* amorphous InGaZnO_x (In/Ga/Zn molar ratio 2/3/1), O atom (bonded to 1 In and 2 Ga; 2.46 Å from the defect) at an O vacancy with one H 4.2 Å away (charge -1; as H on metal; the missing O was bonded to 2 In and 2 Ga; the metals nearest to the vacant site are In at 1.6 Å, Zn at 1.8 Å, Ga at 1.9 Å, Ga at 3.1 Å and Ga at 3.6 Å): r2SCAN (remark: not checked against measurements; a learned potential made the glass; it may ionize in a larger cell; metals trap two of the electrons, and in HSE06 such forms are almost never as stable as charge +1; without the cell's charged background, about 0.2 eV higher per unit of positive charge; with the core hole its sign may differ) initial-state O 1s binding energy relative to the average for oxygen in the defect-free film -0.37 eV, O 1s binding energy shift without final-state effects, relative to the same atom in the absence of the defect -0.46 eV